Computed values

Calculations on GaP (F-43m) with Tl on 3.12% of the Ga sites (7.7×10²⁰ cm⁻³) (periodic array of neutral dopants, at the undoped r2SCAN lattice, no spin-orbit coupling) with DFT (r2SCAN) (remark: not checked against measurements) yield a ratio of doped to pristine conduction band velocity where E_F would lie with one electron per dopant, corrected for the array's zone folding of 0.99, a conduction-band unfolding weight at the nominal Fermi energy for one electron per impurity of 95 %, a site-projected CB weight on Tl (at the filling level for 1 electron/dopant) of 3.1 % and a pre-doping CB weight on the replaced atom at E_F for 1 e⁻ per dopant of 1.9 %.
With LAK on r2SCAN geometries, we obtain for MgZnO2 (Pmc21) with 6.25% of the Mg sites occupied by Si (1.3×10²¹ cm⁻³) (ordered alloy, periodic array of neutral dopants, at the undoped r2SCAN lattice, no spin-orbit coupling) (remark: not checked against measurements) a band velocity renormalization v/v_undoped at the Fermi surface (corrected for Brillouin-zone folding) of 0.98, an unfolded spectral weight at the Fermi wave vector k_F of 91 %, a silicon admixture in the band at the Fermi energy of 1.4 % and a pre-doping band weight on the replaced atom at E_F of 0.6 %.